DFT results

At the PET-MAD-S 1.6 (machine-learned potential) level, AlAsSZn (#160) (+1% biaxial strain in the (10-10) plane) shows an energy difference ΔE with respect to the unstrained lattice of 1.758 meV atom⁻¹ and a ⟨σ∥⟩ (tension positive) of 1.315 GPa. At the MACE-MPA-0 (machine-learned potential) level, AgCaSe4SrY (#10) (+1.6% biaxial strain in the (001) plane, other dimensions held) shows an energy difference ΔE with respect to the unstrained lattice of 4.764 meV atom⁻¹ and a ⟨σ∥⟩ (tension positive) of 1.728 GPa. At the LDA level, GePTe3 (#148) (+1.5% biaxial strain in the (0001) plane) shows an energy difference ΔE with respect to the unstrained lattice of 3.417 meV atom⁻¹ and a ⟨σ∥⟩ (tension positive) of 1.278 GPa. At the Stillinger-Weber (force field) level, ordered CdS0.6Te0.4 (#119) (-0.75% uniaxial strain along [001]) shows an energy difference ΔE with respect to the unstrained lattice of 0.299 meV atom⁻¹ and a uniaxial stress (tension positive) of -0.451 GPa. At the PBEsol level, Li3TaO4 (C2/m) (-1% biaxial strain in the (001) plane) shows an energy difference ΔE with respect to the unstrained lattice of 1.320 meV atom⁻¹ and a ⟨σ∥⟩ (tension positive) of -2.324 GPa. At the GFN1-xTB (tight binding) level, β-tin (#141) (+1% uniaxial strain along [001]) shows an energy difference ΔE with respect to the unstrained lattice of 1.882 meV atom⁻¹ and a uniaxial stress (tension positive) of 2.883 GPa. According to rVV10, hawleyite (cadmium sulfide) (-1% uniaxial strain along [001]) has an energy difference ΔE with respect to the unstrained lattice of 0.222 meV atom⁻¹ and a uniaxial stress (tension positive) of -0.224 GPa. According to SevenNet-l3i5 (machine-learned potential), ordered Mg0.25Hg0.75S0.5Te0.5 (#6) (+1.6% biaxial strain in the (001) plane, other dimensions held) has an energy difference ΔE with respect to the unstrained lattice of 4.136 meV atom⁻¹ and a ⟨σ∥⟩ (tension positive) of 1.287 GPa. At the PBEsol level, ordered Cd0.2Zn0.8Se (#160) (-1.5% biaxial strain in the (0001) plane) shows an energy difference ΔE with respect to the unstrained lattice of 3.908 meV atom⁻¹ and a ⟨σ∥⟩ (tension positive) of -1.811 GPa. According to CHGNet 0.3.0 (machine-learned potential), In2RhY (#63) (+0.8% biaxial strain in the (100) plane) has an energy difference ΔE with respect to the unstrained lattice of 0.248 meV atom⁻¹ and a ⟨σ∥⟩ (tension positive) of 0.212 GPa. At the MACE-MPA-0 (machine-learned potential) level, gallium oxide (#60) (+1% uniaxial strain along [001]) shows an energy difference ΔE with respect to the unstrained lattice of 0.736 meV atom⁻¹ and a uniaxial stress (tension positive) of 2.403 GPa. According to PBEsol, Ga2Se2Te (#109) (-3% uniaxial strain along [001], other dimensions held) has an energy difference ΔE with respect to the unstrained lattice of 3.322 meV atom⁻¹ and a uniaxial stress (tension positive) of -1.294 GPa. According to CHGNet 0.3.0+D3(BJ) (machine-learned potential), YInO3 (Pnma) (+1.5% biaxial strain in the (001) plane) has an energy difference ΔE with respect to the unstrained lattice of 3.444 meV atom⁻¹ and a ⟨σ∥⟩ (tension positive) of 2.747 GPa. According to r2SCAN, PbCdSe2 (R-3m) (+2% uniaxial strain along [0001]) has an energy difference ΔE with respect to the unstrained lattice of 1.781 meV atom⁻¹ and a uniaxial stress (tension positive) of 1.187 GPa. At the r2SCAN+D3(BJ) level, tetradymite-type Bi2SeTe2 (-3% uniaxial strain along [1-100]) shows an energy difference ΔE with respect to the unstrained lattice of 5.444 meV atom⁻¹ and a uniaxial stress (tension positive) of -1.735 GPa. At the rVV10 level, Bi2GeTe4 (#166) (+1.5% uniaxial strain along [1-100], other dimensions held) shows an energy difference ΔE with respect to the unstrained lattice of 1.674 meV atom⁻¹ and a uniaxial stress (tension positive) of 1.038 GPa.